Simulation summary

GaMg2CuS4 [I-42m] / r²SCAN shifted to the HSE06 gap / direct absorption edge (α = 1 μm⁻¹) 3.06 eV / calculated blueshift of the absorption onset from the bandgap 0.10 eV / direct absorption edge (α = 10 μm⁻¹) 3.66 eV / α_direct at λ = 589 nm 0.00 per μm / η_max of an ideal 0.5 μm thick solar cell (direct transitions only) 4.0 %
SnZrO4 [Cmmm] / r²SCAN shifted to the HSE06 gap / direct absorption edge (α = 1 μm⁻¹) 4.61 eV / calculated blueshift of the absorption onset from the bandgap 0.71 eV / direct absorption edge (α = 10 μm⁻¹) 6.28 eV / α_direct at λ = 589 nm 0.00 per μm / η_max of an ideal 0.5 μm thick solar cell (direct transitions only) 0.0 %